First-principles data

Within HSE06 hybrid DFT, the N_{i} defect in HfO4Zr (Pc) (spin-polarized, total moment 0 μB at charge state +3 and 1 μB at charge state +2, not the lowest-energy structure but a metastable one at charge state +3) is found to have a triple donor level (+3/+2) above Ev of 1.14 eV and a triple donor level (+3/+2) below Ec of 4.47 eV. The Ce_{Zr} defect in O4SiZr (I41/amd) was studied in G₀W₀@r2SCAN + r2SCAN relaxation energies (remark: less sure for a partly filled d or f shell; may be too deep; the host's gap may be too narrow; a doubtful quasiparticle; not converged with the cell's size; not checked against measurements), where its acceptor level (0/-1) above Ev equals 3.82 eV. Within HSE06 hybrid DFT, the Ta_{Al} defect in Al3As4In (P-43m) (alloy with an ordered atomic arrangement) (remark: spin-orbit coupling matters here, and is left out; less sure for a partly filled d or f shell) is found to have a double donor level (+2/+1) above Ev of 0.37 eV, a double donor level (+2/+1) below Ec of 1.78 eV, a donor level (+1/0) above Ev of 1.03 eV and a donor level (+1/0) below Ec of 1.12 eV. Within G₀W₀@r2SCAN + r2SCAN+rVV10 relaxation energies, W on As's site in monoclinic As2Se3 (P21/c) (on the 4e site with 3 Se neighbours at a mean 2.43 Å) (remark: a lower state may be missing; spin-orbit coupling matters here, and is left out; less sure for a partly filled d or f shell; a charge may not be stable; not converged with the cell's size; not checked against measurements) is found to have a triple donor level (+3/+2) above Ev of 0.11 eV. The (C_{Si} + Cl_{C}) complex in 4H-CSi (P63mc) (hk configuration, C(h) and Si(k) sites, total magnetic moment 0 μ_B for q = +1 and 1 μ_B for q = 0) was studied in HSE06 hybrid DFT (remark: depends on the cell's size), where its donor level (+1/0) above Ev equals 2.64 eV and its donor level (+1/0) below Ec equals 0.50 eV. The (Ge_{Ga} + V_{N}) complex in wurtzite GaN (P63mc) (spin-polarized, total moment 0 μB at charge state +2 and 1 μB at charge state +1, not the lowest-energy structure but a metastable one at charge state +1) was studied in r2SCAN meta-GGA (remark: the pair isn't bound at some charges; this method missed its lab check), where its double donor level (+2/+1) above Ev equals 1.59 eV and its double donor level (+2/+1) below Ec equals 0.77 eV. Al on Sn's site next to Ga on Sn's site in rutile SnO2 (P42/mnm) (in its lowest form at each charge) was studied in DD-r2SCAN (remark: the pair may not be bound; not checked against measurements), where its double acceptor level (-1/-2) above Ev equals 2.21 eV, its dε(-1/-2)/dP, referenced to the VBM equals 0 meV/GPa and its pressure derivative of the (-1/-2) level depth below the conduction-band minimum equals 54 meV/GPa. Within r2SCAN with HSE06 band edges, the Ag_{i} defect in zinc-blende GaP (remark: a lower state may be missing; less sure for a partly filled d or f shell) is found to have a transition level (+1/-1) above Ev of 1.82 eV and a transition level (+1/-1) below Ec of 0.44 eV.